Relaxed structures from a DFT study of these cases:
- C on O's site with added H near the interface of amorphous Al2O3 on bixbyite In2O3(001)
- C on O's site near the interface of amorphous Al2O3 on bixbyite In2O3(001)

They can include metastable forms and reference structures, such as a clean host or a free molecule. Learned potentials proposed many of the starting structures, and made any amorphous part.

A periodic cell (Al44CHIn48O137, charge -1), relaxed in HSE06:
231
Lattice="10.1571 0 0 0 10.1571 0 0 0 26.5713" pbc="T T T"
O 9.562 3.18 -0.002
O 6.486 3.966 0.187
O 1.931 4.474 0.178
O 3.86 9.434 0.347
In 2.652 7.731 0.93
In 0.095 4.922 1.045
In 0.202 9.803 1.089
In 7.866 2.659 1.151
In 2.708 2.796 1.206
In 5.324 5.4 1.227
In 7.603 7.721 1.154
In 5.263 0.536 1.262
O 9.3 1.213 2.106
O 1.184 6.406 2.118
O 6.306 9.067 2.126
O 4.183 4.017 2.232
O 3.992 6.762 2.298
O 1.709 9.132 2.407
O 3.644 1.327 2.536
O 8.747 4.12 2.48
O 6.77 6.309 2.511
O 9.066 8.636 2.472
O 6.482 1.7 2.635
O 1.364 3.622 2.647
In 7.817 0.105 3.335
In 2.644 5.226 3.307
In 0.481 7.734 3.646
In 9.977 2.668 3.68
In 5.507 7.738 3.656
In 4.904 2.667 3.762
In 2.654 0.142 3.983
In 7.785 5.212 4.053
O 3.996 8.711 4.723
O 1.347 1.698 4.812
O 6.435 3.672 4.819
O 9.099 6.794 4.79
O 6.777 9.173 4.84
O 8.741 1.269 4.861
O 3.653 4.131 4.901
O 1.727 6.349 4.855
O 6.314 6.428 5.221
O 1.244 9.105 5.191
O 4.092 1.326 5.26
O 9.202 4.026 5.25
In 0.155 0.496 6.221
In 2.684 2.703 6.223
In 7.771 2.695 6.231
In 5.216 4.898 6.242
In 0.152 5.577 6.218
In 2.668 7.775 6.207
In 7.749 7.774 6.205
In 5.227 9.964 6.197
O 6.333 1.365 7.168
O 1.269 4.046 7.198
O 4.098 6.442 7.192
O 9.165 9.127 7.15
O 1.718 1.29 7.542
O 8.726 6.365 7.539
O 3.647 9.212 7.489
O 9.116 1.735 7.629
O 6.798 4.131 7.553
O 1.328 6.793 7.599
O 6.413 8.755 7.605
O 4.024 3.675 7.664
In 7.748 0.176 8.399
In 2.678 5.261 8.439
In 4.862 7.812 8.742
In 9.952 7.798 8.738
In 0.495 2.724 8.758
In 5.571 2.719 8.78
In 2.672 0.175 9.072
In 7.769 5.265 9.097
O 1.352 8.773 9.716
O 6.411 6.836 9.828
O 6.793 1.312 9.924
O 4.007 1.761 9.918
O 9.114 3.692 9.867
O 8.719 9.234 9.924
O 1.704 4.172 9.987
O 3.63 6.415 9.963
O 4.132 9.189 10.237
O 1.243 1.421 10.291
O 6.365 4.087 10.301
O 9.194 6.457 10.312
In 5.186 0.561 11.316
In 2.675 2.706 11.344
In 7.792 2.742 11.282
In 0.14 4.906 11.318
In 5.254 5.631 11.296
In 2.688 7.839 11.292
In 7.708 7.812 11.271
In 0.101 10.027 11.288
H 2.396 10.087 12.052
O 4.123 4.076 12.175
O 6.248 9.159 12.229
O 9.148 1.411 12.374
O 1.199 6.397 12.409
C 1.756 9.349 12.546
O 6.434 1.84 12.618
O 6.824 6.378 12.603
O 9 8.781 12.644
O 8.774 4.143 12.655
O 4.063 6.85 12.695
O 3.681 1.39 12.845
O 1.38 3.643 12.779
In 7.655 0.155 13.417
In 2.738 5.296 13.422
In 0.406 7.87 13.729
In 4.949 2.794 13.821
In 10.003 2.729 13.923
In 5.507 7.774 13.93
In 7.931 5.361 14.161
In 2.552 0.061 14.342
O 3.958 4.366 14.858
O 8.971 7.03 14.881
O 6.972 8.99 14.877
O 6.755 3.604 15.063
O 4.185 9.068 15.065
O 8.676 1.132 15.21
O 5.799 1.315 15.202
O 1.05 1.447 15.163
O 6.184 6.2 15.266
O 2.161 6.28 15.297
O 9.389 4.178 15.366
O 1.077 8.882 15.507
Al 7.268 2.037 15.787
Al 7.988 8.085 15.925
Al 4.787 0.21 16.078
Al 10.127 0.187 16.129
Al 5.983 4.746 16.192
O 3.334 1.191 16.31
Al 3.104 4.993 16.321
O 1.665 3.909 16.477
Al 1.683 7.359 16.656
Al 1.9 2.11 16.771
Al 0.103 4.794 16.751
O 9.099 9.074 16.944
O 4.651 4.101 17.178
O 0.166 6.515 17.259
O 7.439 4.894 17.371
O 7.027 7.651 17.353
O 5.641 10.012 17.547
O 0.612 1.089 17.58
O 7.342 2.104 17.562
O 3.033 6.243 17.639
O 1.422 8.543 18.036
Al 9.824 8.118 18.341
Al 8.006 3.532 18.404
O 9.784 3.971 18.368
Al 7.439 6.323 18.377
O 2.425 2.792 18.543
Al 5.864 8.453 18.476
Al 4.144 3.226 18.605
Al 6.542 0.882 18.721
O 4.19 8.224 18.966
O 5.938 6.496 19.248
Al 0.727 0.687 19.304
Al 3.803 6.413 19.313
Al 2.574 8.736 19.324
O 5.008 1.834 19.408
O 8.752 6.957 19.425
Al 1.082 3.571 19.461
O 6.825 9.434 19.579
O 9.721 9.501 19.645
O 6.913 3.918 19.717
O 4.205 4.575 19.727
O 2.422 0.261 19.806
O 7.703 1.451 20.064
O 0.261 2.164 20.21
O 2.22 7.245 20.169
O 1.803 4.705 20.607
Al 5.899 5.278 20.613
Al 8.214 9.852 20.67
Al 3.928 1.001 20.786
Al 6.478 2.567 20.924
O 4.381 6.337 21.217
Al 8.502 6.814 21.234
O 3.086 2.421 21.541
Al 3.613 4.209 21.484
Al 1.582 6.273 21.487
Al 9.274 2.27 21.621
O 7.26 5.706 21.695
O 5.538 1.212 21.751
O 5.43 3.927 21.796
O 7.845 8.391 21.8
O 3.733 9.483 21.792
O 10.007 6.165 21.95
O 9.141 0.536 22.049
O 7.76 2.973 22.106
Al 3.993 7.719 22.226
O 0.179 3.387 22.562
O 2.361 7.301 22.782
O 1.466 0.93 22.945
Al 1.86 2.803 22.894
O 2.734 4.488 23.025
Al 6.902 4.227 23.091
Al 2.921 10.147 23.204
Al 10.144 0.052 23.416
Al 9.943 4.976 23.363
Al 6.912 8.312 23.355
Al 5.706 1.187 23.495
O 5.204 7.751 23.528
O 0.106 8.543 23.945
O 6.878 10.027 24.002
O 4.087 0.907 24.136
O 8.414 4.709 24.128
O 6.148 2.728 24.182
O 6.108 5.396 24.162
O 7.941 7.405 24.431
O 0.875 5.832 24.5
Al 1.748 7.642 24.506
O 2.497 9.301 24.633
O 1.667 3.003 24.665
O 9.473 1.015 24.801
Al 4.832 6.343 24.922
Al 2.384 4.758 25.02
Al 7.489 5.83 25.231
Al 7.906 0.332 25.399
O 3.141 6.791 25.391
Al 9.446 7.778 25.402
O 4.175 4.587 25.485
Al 0.449 2.189 25.62
Al 5.294 3.225 25.637
Al 3.205 0.429 25.757
O 6.047 6.715 26.291
O 0.878 8.042 26.308
O 8.608 9.135 26.328
O 4.211 1.96 26.443
O 6.922 1.153 26.535
O 8.793 6.334 26.519
O 1.568 1.099 26.565

A periodic cell (Al44CIn48O137, charge +6), relaxed in r2SCAN:
230
Lattice="10.1571 0 0 0 10.1571 0 0 0 26.5713" pbc="T T T"
O 6.576 4.094 0.017
O 2.043 4.561 0.319
O 3.921 9.501 0.272
In 2.726 7.8 0.85
In 0.101 5.032 0.94
In 7.932 2.732 1.006
In 7.61 7.773 1.04
In 0.244 9.845 0.96
In 5.344 0.6 1.142
In 2.753 2.777 1.193
In 5.348 5.427 1.157
O 9.339 1.25 1.987
O 6.334 9.12 2.049
O 1.206 6.434 2.085
O 4.259 4.049 2.248
O 4.02 6.8 2.257
O 1.74 9.154 2.317
O 8.824 4.146 2.394
O 6.812 6.341 2.435
O 9.086 8.666 2.391
O 3.73 1.319 2.495
O 6.561 1.765 2.546
O 1.493 3.572 2.724
In 7.849 0.121 3.198
In 2.674 5.257 3.187
In 9.992 2.651 3.53
In 0.483 7.761 3.526
In 5.545 7.777 3.521
In 4.976 2.636 3.684
In 2.7 0.09 3.846
In 7.858 5.237 3.909
O 1.314 1.583 4.674
O 6.503 3.704 4.726
O 9.149 6.786 4.736
O 4.035 8.686 4.688
O 8.752 1.242 4.774
O 1.782 6.288 4.83
O 6.823 9.2 4.783
O 3.708 4.072 4.988
O 6.36 6.488 5.127
O 1.266 9.048 5.115
O 4.108 1.309 5.241
O 9.248 3.992 5.215
In 2.566 2.607 5.959
In 5.297 4.978 6.006
In 0.141 0.421 6.067
In 7.783 2.652 6.066
In 0.184 5.557 6.094
In 2.682 7.744 6.075
In 7.797 7.77 6.084
In 5.242 9.908 6.094
O 6.362 1.319 7.092
O 1.437 4.028 7.149
O 9.225 9.068 7.125
O 4.085 6.233 7.207
O 1.719 1.25 7.452
O 9.096 1.707 7.527
O 6.574 4.099 7.505
O 8.736 6.285 7.495
O 6.435 8.696 7.547
O 3.65 9.079 7.473
O 1.308 6.868 7.575
In 7.795 0.099 8.246
In 2.531 5.388 8.401
In 0.46 2.677 8.602
In 4.917 7.694 8.635
In 5.737 2.583 8.695
In 9.927 7.735 8.704
In 2.684 0.101 8.965
In 7.743 5.197 8.998
O 4.031 1.805 9.583
O 9.079 3.622 9.796
O 6.409 6.729 9.798
O 6.905 1.204 9.867
O 1.665 4.163 9.883
O 8.699 9.154 9.864
O 3.642 6.287 9.951
O 1.341 8.711 10.004
O 1.226 1.356 10.176
O 4.148 9.05 10.184
O 6.344 3.973 10.27
O 9.211 6.394 10.303
In 5.35 0.383 11.055
In 2.686 2.735 11.052
In 0.033 10.05 11.115
In 0.101 4.814 11.246
In 5.21 5.469 11.228
In 7.752 7.71 11.194
In 7.752 2.684 11.27
In 2.751 7.728 11.259
O 3.337 0.809 11.882
O 6.355 9.033 12.198
O 9.152 1.337 12.305
O 4.089 3.848 12.261
O 1.271 6.354 12.374
O 6.248 1.703 12.538
O 6.77 6.278 12.506
O 1.334 3.503 12.633
O 8.773 4.05 12.62
O 9.233 8.775 12.591
O 3.966 6.683 12.689
O 2.11 9.422 12.923
C 2.86 0.322 12.979
In 7.664 0.134 13.36
In 2.659 5.066 13.43
In 0.281 7.58 13.747
In 5.552 7.603 13.775
In 10.041 2.625 13.906
In 4.761 2.617 13.973
In 7.751 5.191 14.032
O 3.148 0.894 14.06
O 8.857 6.805 14.796
O 6.423 3.726 14.939
O 7.024 8.985 14.93
O 8.538 1.191 15.039
O 3.372 3.965 15.002
O 4.447 8.829 15.018
O 5.863 1.3 15.186
O 6.195 6.281 15.257
O 1.645 7.614 15.269
O 0.904 1.382 15.396
O 8.956 3.733 15.399
Al 7.3 2.325 15.645
In 2.586 9.373 15.642
Al 5.631 9.847 15.795
Al 8.091 7.97 15.928
O 1.162 5.037 16.068
Al 9.683 0.61 16.303
Al 6.08 4.914 16.292
O 9.306 9.102 16.648
Al 2.886 4.468 16.694
Al 9.604 4.817 16.696
O 3.175 0.642 16.876
Al 1.848 1.71 16.944
Al 1.388 6.738 16.855
O 4.762 4.13 17.125
O 7.613 4.906 17.288
O 9.757 6.566 17.313
O 7.313 2.047 17.388
O 7.275 7.676 17.425
O 5.813 9.79 17.49
O 2.837 6 17.633
O 0.376 1.13 17.785
O 2.176 3.208 17.827
O 1.415 8.332 17.879
O 9.642 3.904 18.306
Al 7.81 6.322 18.406
Al 9.803 8.194 18.361
Al 6.51 0.786 18.64
Al 8.04 3.142 18.588
Al 5.929 8.256 18.596
Al 5.008 3.435 18.693
O 4.167 8.005 18.825
Al 1.03 3.706 19.223
Al 2.608 8.732 19.184
O 5.011 1.746 19.277
O 6.283 6.531 19.271
Al 3.338 6.243 19.395
Al 0.675 0.724 19.497
O 6.624 3.835 19.457
O 8.946 7.039 19.582
O 9.675 9.538 19.602
O 2.399 0.276 19.694
O 4.159 4.572 19.667
O 6.79 9.474 19.672
O 7.768 1.654 19.773
O 1.753 4.998 20.108
O 0.386 2.322 20.212
O 2.151 7.401 20.247
Al 3.983 0.991 20.712
Al 5.92 5.506 20.664
Al 8.228 9.766 20.715
Al 6.532 2.588 20.908
O 4.387 6.415 21.117
Al 8.636 6.816 21.338
Al 3.755 4.139 21.398
O 3.163 2.431 21.48
Al 9.402 2.361 21.649
Al 1.671 6.191 21.579
O 5.639 1.238 21.666
O 5.508 3.99 21.716
O 7.363 5.679 21.665
O 3.771 9.562 21.715
O 7.912 8.384 21.845
O 9.187 0.6 21.935
O 7.855 3.07 21.942
O 10.098 6.132 22.053
Al 4.003 7.794 22.161
O 2.551 4.687 22.547
O 0.219 3.424 22.626
Al 1.91 2.895 22.827
O 2.428 7.359 22.808
O 1.492 1.016 22.876
Al 2.95 0.061 23.141
Al 6.998 4.276 23.051
Al 0.03 0.091 23.356
Al 5.763 1.204 23.435
Al 6.941 8.325 23.373
Al 10.006 4.995 23.456
O 5.22 7.794 23.471
O 0.131 8.584 23.884
O 6.935 10.06 23.942
O 4.131 0.984 24.056
O 6.22 2.771 24.062
O 8.451 4.689 24.144
O 6.141 5.438 24.086
O 7.969 7.378 24.41
Al 1.79 7.735 24.483
O 1.814 3.181 24.61
O 0.925 5.875 24.587
O 2.521 9.392 24.584
O 9.541 1.093 24.718
Al 4.87 6.418 24.836
Al 2.408 4.917 25.21
Al 7.492 5.789 25.244
Al 7.975 0.397 25.319
O 4.189 4.641 25.337
Al 9.473 7.799 25.336
O 3.17 6.843 25.407
Al 0.55 2.277 25.508
Al 5.341 3.297 25.507
Al 3.268 0.505 25.686
O 6.054 6.772 26.24
O 8.641 9.183 26.246
O 0.908 8.1 26.261
O 6.978 1.24 26.43
O 4.283 2.047 26.383
O 1.646 1.19 26.484
O 9.671 3.267 26.477
O 8.826 6.362 26.492

A periodic cell (Al44CIn48O137, charge +2), relaxed in r2SCAN:
230
Lattice="10.1571 0 0 0 10.1571 0 0 0 26.5713" pbc="T T T"
O 6.531 4.074 0.08
O 1.978 4.559 0.253
O 3.887 9.477 0.32
In 2.678 7.782 0.921
In 0.092 4.985 1.04
In 0.214 9.845 1.035
In 7.887 2.716 1.079
In 7.599 7.771 1.115
In 5.293 0.588 1.216
In 2.707 2.812 1.196
In 5.336 5.448 1.216
O 9.313 1.259 2.053
O 1.195 6.459 2.116
O 6.308 9.116 2.107
O 4.205 4.05 2.196
O 4.001 6.809 2.309
O 8.744 4.158 2.444
O 9.069 8.679 2.44
O 1.72 9.182 2.378
O 3.663 1.357 2.506
O 6.781 6.357 2.492
O 6.507 1.764 2.588
O 1.374 3.655 2.646
In 7.822 0.142 3.277
In 2.649 5.268 3.272
In 9.971 2.699 3.625
In 0.476 7.784 3.607
In 5.509 7.78 3.626
In 4.914 2.693 3.712
In 2.659 0.176 3.935
In 7.788 5.25 4.007
O 3.999 8.747 4.728
O 8.733 1.291 4.82
O 1.341 1.724 4.768
O 6.428 3.711 4.781
O 9.098 6.838 4.769
O 6.786 9.219 4.826
O 3.646 4.164 4.868
O 1.724 6.375 4.86
O 4.092 1.358 5.236
O 9.196 4.058 5.221
O 6.313 6.466 5.205
O 1.245 9.13 5.167
In 0.15 0.521 6.146
In 7.755 2.72 6.148
In 2.671 2.725 6.153
In 5.204 4.927 6.173
In 0.14 5.624 6.166
In 2.658 7.809 6.164
In 7.748 7.802 6.156
In 5.212 9.984 6.152
O 6.32 1.381 7.132
O 1.25 4.09 7.148
O 9.196 9.141 7.14
O 4.089 6.464 7.153
O 1.703 1.312 7.5
O 6.78 4.153 7.515
O 8.723 6.391 7.533
O 3.629 9.216 7.529
O 9.083 1.761 7.561
O 3.993 3.688 7.632
O 1.333 6.869 7.639
O 6.405 8.772 7.591
In 7.764 0.188 8.293
In 2.667 5.271 8.346
In 0.419 2.778 8.643
In 5.562 2.739 8.679
In 4.874 7.787 8.683
In 9.931 7.808 8.723
In 2.63 0.194 9.032
In 7.741 5.273 9.042
O 6.404 6.839 9.838
O 6.865 1.334 9.862
O 4.04 1.713 9.856
O 9.075 3.718 9.851
O 1.655 4.227 9.932
O 3.647 6.351 9.918
O 8.667 9.228 9.885
O 1.293 8.787 9.973
O 1.118 1.432 10.152
O 6.314 4.075 10.273
O 9.182 6.475 10.321
O 4.052 9.135 10.283
In 5.347 0.459 11.05
In 2.61 2.786 11.145
In 2.673 7.74 11.184
In -0.001 10.13 11.159
In 7.721 2.777 11.26
In 0.093 4.942 11.293
In 5.225 5.605 11.259
In 7.747 7.78 11.275
O 4.078 4.017 12.162
O 6.306 9.129 12.175
O 9.092 1.429 12.372
O 1.217 6.574 12.378
C 2.693 1.025 12.548
O 1.945 10.134 12.484
O 6.251 1.764 12.567
O 8.689 4.149 12.622
O 6.743 6.384 12.626
O 9.196 8.839 12.6
O 1.291 3.748 12.728
O 3.968 6.901 12.669
In 7.647 0.138 13.38
In 2.675 5.312 13.416
O 3.371 1.139 13.62
In 4.882 2.788 13.828
In 9.974 2.755 13.887
In 5.474 7.73 13.942
In 0.363 7.809 13.95
In 7.815 5.3 14.153
O 3.763 4.223 14.797
O 8.857 6.979 14.841
O 6.942 9 14.85
In 2.193 9.665 14.867
O 6.613 3.607 15.064
O 4.133 8.875 15.137
O 8.425 1.239 15.185
O 0.833 1.31 15.228
O 5.535 1.312 15.293
O 9.281 4.129 15.314
O 6.098 6.186 15.326
O 2.186 6.209 15.399
Al 7.005 2.042 15.813
Al 7.965 8.085 15.898
Al 4.667 0.064 16.151
Al 9.69 0.574 16.269
Al 3.046 4.756 16.322
Al 6.01 4.76 16.309
O 1.54 3.749 16.39
O 3.072 0.802 16.48
Al 10.131 4.639 16.739
O 9.247 9.081 16.732
Al 1.813 1.996 16.842
Al 1.703 6.908 16.949
O 4.623 3.992 17.121
O 0.036 6.375 17.209
O 7.472 4.825 17.402
O 7.207 7.644 17.402
O 7.253 2.023 17.554
O 5.603 9.842 17.564
O 0.415 1.181 17.686
O 2.828 5.842 17.796
O 1.456 8.4 17.889
Al 9.821 8.146 18.314
O 9.736 3.871 18.358
Al 7.639 6.282 18.403
O 2.415 2.764 18.492
Al 7.972 3.397 18.463
Al 4.145 3.171 18.613
Al 5.857 8.25 18.572
Al 6.449 0.774 18.742
O 4.113 7.943 18.884
O 6.19 6.532 19.32
Al 2.575 8.683 19.28
Al 0.689 0.713 19.394
O 4.941 1.735 19.351
Al 1.082 3.585 19.422
Al 3.411 6.19 19.485
O 8.924 6.946 19.453
O 6.757 9.371 19.637
O 9.686 9.511 19.56
O 2.388 0.216 19.74
O 6.888 3.874 19.725
O 4.29 4.52 19.712
O 7.679 1.424 19.995
O 2.086 7.3 20.249
O 0.302 2.209 20.268
O 1.879 4.841 20.344
Al 5.954 5.299 20.596
Al 8.191 9.828 20.673
Al 3.939 0.984 20.786
Al 6.525 2.555 20.95
O 4.323 6.308 21.188
Al 8.588 6.79 21.267
O 3.113 2.448 21.525
Al 3.717 4.193 21.474
O 5.557 1.221 21.729
Al 9.328 2.283 21.687
O 7.326 5.675 21.699
Al 1.661 6.171 21.651
O 5.475 3.943 21.815
O 7.903 8.37 21.8
O 3.738 9.507 21.752
O 9.181 0.526 22
O 10.059 6.116 22.015
O 7.797 2.954 22.11
Al 4.009 7.739 22.204
O 0.193 3.411 22.592
O 2.573 4.666 22.761
O 2.407 7.363 22.834
O 1.485 0.975 22.926
Al 1.872 2.856 22.869
Al 6.943 4.239 23.098
Al 2.93 0.003 23.191
Al 0.013 0.058 23.399
Al 9.95 4.981 23.436
Al 6.955 8.297 23.353
Al 5.737 1.186 23.483
O 5.229 7.766 23.488
O 0.114 8.555 23.932
O 6.918 10.03 23.968
O 4.108 0.928 24.102
O 6.124 5.418 24.141
O 6.174 2.738 24.15
O 8.424 4.672 24.175
O 7.959 7.365 24.43
Al 1.759 7.708 24.53
O 1.736 3.122 24.639
O 0.875 5.877 24.558
O 2.49 9.36 24.641
O 9.507 1.063 24.759
Al 4.846 6.383 24.884
Al 2.37 4.88 25.134
Al 7.478 5.786 25.278
Al 7.938 0.368 25.363
O 4.153 4.612 25.357
O 3.147 6.823 25.413
Al 9.452 7.772 25.387
Al 0.491 2.25 25.566
Al 5.299 3.279 25.576
Al 3.233 0.482 25.737
O 6.032 6.763 26.274
O 0.885 8.078 26.303
O 8.619 9.161 26.287
O 4.237 2.019 26.412
O 1.602 1.165 26.523
O 6.948 1.202 26.487
O 9.613 3.242 26.528
O 8.798 6.349 26.536

A periodic cell (Al44CIn48O137, charge +1, net moment 1 μB), relaxed in r2SCAN:
230
Lattice="10.1571 0 0 0 10.1571 0 0 0 26.5713" pbc="T T T"
O 6.535 4.081 0.064
O 1.974 4.547 0.244
O 3.89 9.473 0.31
In 2.677 7.781 0.925
In 0.095 4.979 1.049
In 0.214 9.844 1.038
In 7.887 2.715 1.079
In 7.605 7.769 1.119
In 5.292 0.584 1.216
In 2.709 2.81 1.201
In 5.343 5.449 1.223
O 9.312 1.26 2.042
O 1.2 6.46 2.107
O 6.311 9.114 2.098
O 4.209 4.045 2.186
O 4.005 6.806 2.301
O 8.741 4.157 2.436
O 9.075 8.679 2.432
O 1.724 9.182 2.368
O 3.664 1.353 2.497
O 6.788 6.356 2.486
O 6.508 1.765 2.577
O 1.369 3.661 2.637
In 7.823 0.142 3.28
In 2.653 5.268 3.277
In 9.972 2.699 3.63
In 0.479 7.782 3.61
In 5.512 7.78 3.63
In 4.917 2.691 3.715
In 2.662 0.174 3.937
In 7.79 5.248 4.011
O 3.997 8.747 4.718
O 8.736 1.292 4.814
O 1.345 1.723 4.759
O 6.432 3.709 4.774
O 9.099 6.836 4.76
O 6.786 9.217 4.817
O 3.65 4.161 4.858
O 1.724 6.375 4.852
O 4.095 1.356 5.227
O 9.2 4.057 5.213
O 6.315 6.463 5.196
O 1.245 9.13 5.157
In 0.153 0.518 6.149
In 2.674 2.723 6.155
In 7.758 2.721 6.152
In 5.207 4.927 6.176
In 0.141 5.622 6.17
In 2.66 7.809 6.167
In 7.751 7.801 6.158
In 5.213 9.984 6.156
O 6.321 1.382 7.129
O 1.254 4.087 7.143
O 4.091 6.464 7.148
O 9.198 9.139 7.136
O 1.705 1.31 7.494
O 6.782 4.153 7.511
O 8.726 6.388 7.527
O 3.633 9.218 7.522
O 9.086 1.76 7.557
O 3.996 3.686 7.625
O 1.337 6.867 7.634
O 6.409 8.769 7.583
In 7.765 0.186 8.296
In 2.67 5.269 8.348
In 0.42 2.779 8.645
In 5.562 2.738 8.682
In 4.879 7.786 8.683
In 9.937 7.808 8.724
In 2.632 0.191 9.031
In 7.745 5.272 9.042
O 6.409 6.836 9.838
O 6.867 1.333 9.864
O 4.041 1.712 9.861
O 9.076 3.716 9.854
O 1.657 4.227 9.934
O 3.653 6.343 9.918
O 8.665 9.229 9.889
O 1.292 8.791 9.975
O 1.123 1.435 10.153
O 6.316 4.071 10.274
O 9.185 6.476 10.32
O 4.054 9.13 10.281
In 5.352 0.45 11.048
In 2.614 2.782 11.144
In 2.673 7.731 11.178
In 0 10.133 11.157
In 7.725 2.774 11.262
In 0.098 4.944 11.292
In 5.229 5.601 11.259
In 7.749 7.778 11.273
O 4.082 4.011 12.17
O 6.3 9.119 12.189
O 9.098 1.429 12.382
O 1.214 6.571 12.393
O 1.928 10.153 12.513
C 2.686 1.037 12.568
O 6.258 1.756 12.578
O 8.695 4.147 12.63
O 6.747 6.382 12.634
O 9.194 8.839 12.609
O 1.3 3.747 12.739
O 3.97 6.899 12.676
In 7.65 0.136 13.377
In 2.682 5.309 13.412
O 3.367 1.145 13.642
In 4.885 2.789 13.823
In 9.976 2.759 13.884
In 5.476 7.737 13.935
In 0.36 7.806 13.945
In 7.821 5.304 14.151
O 3.785 4.24 14.808
O 8.861 6.978 14.863
O 6.938 9.01 14.863
In 2.19 9.657 14.871
O 6.619 3.609 15.071
O 8.425 1.236 15.2
O 0.835 1.321 15.245
O 4.133 8.872 15.152
O 5.528 1.323 15.312
O 9.284 4.128 15.325
O 6.105 6.2 15.339
O 2.18 6.205 15.407
Al 7.006 2.043 15.816
Al 7.958 8.087 15.902
Al 4.664 0.065 16.155
Al 9.693 0.572 16.271
Al 3.049 4.765 16.322
Al 6.002 4.763 16.299
O 1.548 3.753 16.405
O 3.072 0.799 16.498
Al 10.139 4.646 16.739
O 9.244 9.081 16.744
Al 1.81 1.994 16.839
Al 1.707 6.917 16.948
O 4.625 3.996 17.131
O 0.043 6.38 17.225
O 7.463 4.832 17.405
O 7.205 7.654 17.413
O 7.251 2.025 17.562
O 5.597 9.844 17.574
O 0.413 1.18 17.694
O 2.833 5.852 17.799
O 1.457 8.404 17.898
Al 9.82 8.142 18.312
O 9.733 3.876 18.359
Al 7.634 6.287 18.403
O 2.414 2.757 18.501
Al 7.968 3.409 18.453
Al 4.142 3.168 18.612
Al 5.854 8.253 18.575
Al 6.451 0.774 18.744
O 4.113 7.945 18.898
O 6.186 6.531 19.324
Al 2.574 8.683 19.287
Al 0.688 0.71 19.395
O 4.943 1.738 19.359
Al 1.078 3.583 19.417
Al 3.407 6.188 19.488
O 8.919 6.945 19.456
O 6.754 9.37 19.643
O 9.687 9.506 19.567
O 2.387 0.216 19.748
O 6.889 3.869 19.727
O 4.288 4.516 19.714
O 7.679 1.416 20.006
O 0.3 2.207 20.268
O 1.873 4.843 20.337
O 2.086 7.3 20.257
Al 5.953 5.294 20.595
Al 8.191 9.823 20.675
Al 3.937 0.982 20.786
Al 6.521 2.549 20.948
O 4.321 6.301 21.192
Al 8.585 6.786 21.266
O 3.112 2.447 21.525
Al 3.717 4.191 21.473
O 5.553 1.217 21.731
Al 9.32 2.277 21.681
O 7.325 5.67 21.697
Al 1.658 6.165 21.653
O 5.474 3.938 21.814
O 7.901 8.365 21.802
O 3.737 9.503 21.752
O 9.179 0.522 22.002
O 10.056 6.112 22.014
O 7.792 2.949 22.111
Al 4.005 7.736 22.204
O 0.186 3.408 22.586
O 2.564 4.665 22.75
O 2.404 7.36 22.835
O 1.484 0.97 22.919
Al 1.866 2.853 22.861
Al 6.94 4.235 23.098
Al 2.928 -0.001 23.19
Al 0.014 0.055 23.399
Al 9.945 4.976 23.436
Al 6.953 8.293 23.355
Al 5.736 1.183 23.485
O 5.226 7.766 23.486
O 0.109 8.551 23.926
O 6.918 10.027 23.965
O 4.107 0.923 24.099
O 6.17 2.737 24.146
O 6.122 5.418 24.134
O 8.419 4.667 24.173
O 7.957 7.358 24.426
Al 1.756 7.705 24.533
O 1.732 3.119 24.628
O 0.873 5.87 24.551
O 2.486 9.359 24.638
O 9.508 1.062 24.755
Al 4.842 6.375 24.884
Al 2.367 4.876 25.131
O 4.148 4.604 25.336
Al 7.472 5.777 25.283
Al 7.939 0.368 25.362
O 3.145 6.817 25.407
Al 9.448 7.768 25.385
Al 0.492 2.25 25.566
Al 5.297 3.277 25.575
Al 3.232 0.482 25.736
O 6.027 6.758 26.267
O 0.884 8.07 26.292
O 8.618 9.159 26.279
O 4.236 2.018 26.405
O 1.604 1.164 26.515
O 6.944 1.208 26.475
O 9.61 3.244 26.518
O 8.797 6.347 26.531
